Simulation summary

HfRuI4Br2 [C2/m] / rVV10 (remark: doubtful: the cell and its end members may not have kept one structure) / ΔH_mix relative to HfRuI₆ (P3̄1m) and HfRuBr₆ (P3̄1m) -0.371 meV per atom
HfRuIBr₅ [#8] / TPSSh (remark: doubtful: it includes the strain energy of another functional's geometry) / ΔH_mix relative to HfRuI₆ (P3̄1m) and HfRuBr₆ (P3̄1m) 0.662 meV per atom